Simulation summary

At the r2SCAN level, an In atom (neighbours O at 2.06, 2.18, 2.25 and 2.32 Å; H at 1.72 Å; nearest metal Zn at 3.11 Å; 1.72 Å from the defect) at interstitial H (charge -1; as H on metal; nearest metals In at 1.7 Å, Zn at 3.2 Å, Ga at 3.4 Å, Ga at 3.7 Å and Zn at 3.8 Å) in low-density amorphous structure of InGaZnO₄ at 4.75 grams per cubic centimetre (remark: not checked against measurements; a learned potential made the glass; usually not the lowest form at this charge; without the cell's charged background, about 0.2 eV higher per unit of positive charge; with the core hole its sign may differ) shows an initial-state In 1s binding energy relative to the average for indium in the defect-free film of -0.36 eV and an initial-state In 1s core-level binding energy shift relative to the same atom in the defect-free structure of -0.46 eV.